Compound & Space group & Method & Reflectivity (450 nm) [%] & Reflectivity (550 nm) [%] & Reflectivity (633 nm) [%] & Reflectivity (650 nm) [%] \\
\hline
intermetallic BaPd6Ga4 & P-6m2 & DFT (r2SCAN) & 51 & 52 & 55 & 56 \\
lanthanum tin telluride LaSnTe & P4/nmm & r2SCAN+rVV10 & 37 & 29 & 34 & 36 \\
Ca2Cu4Al5 & Fmmm & DFT (r2SCAN) & 58 & 57 & 60 & 61 \\
titanium tantalum boride TiTa4B6 & Cmmm & DFT (r2SCAN) & 45 & 51 & 55 & 56 \\
ReIr3 & P63/mmc & DFT (r2SCAN) & 62 & 58 & 56 & 56 \\
intermetallic Pt9ZnGa2 & P4/mmm & DFT (r2SCAN) & 64 & 64 & 59 & 57 \\
scandium platinum silicide Sc2Pt3Si2 & Pbam & DFT (r2SCAN) & 46 & 51 & 52 & 51 \\
molybdenum nickel germanide MoNi12Ge3 & P4/mmm & DFT (r2SCAN) & 60 & 65 & 68 & 68 \\
intermetallic Nb6CrGa & Pm-3 & DFT (r2SCAN) & 61 & 62 & 66 & 67 \\
CaLaY2 & R-3m & DFT (r2SCAN) & 63 & 61 & 63 & 63 \\
Y3GeSe2 & Immm & DFT (r2SCAN) & 31 & 31 & 31 & 30 \\
calcium gold silicide CaAu3Si2 & C2/m & DFT (r2SCAN) & 48 & 54 & 58 & 59 \\